Computed values

Crystal & System & Theory & Remark & Mean initial-state Si 2p binding-energy shift (relative to the mean line inside the Si) [eV] & Lowest initial-state Si 2p binding-energy shift (relative to the mean line inside the Si) [eV] & Highest initial-state Si 2p binding-energy shift (relative to the mean line inside the Si) [eV] \\
\hline
SiO2-covered Si(111) (model #2) & model's 33 Si atoms bonded to four O in the amorphous SiO2 in a stack & PBEsol on HSE06 geometries & atoms' shifts narrowly missed their lab check; one small model of the interface; the frozen core made Si's shifts 12% too large in test molecules; includes this model's interface dipole & 1.38 & 1.07 & 1.76 \\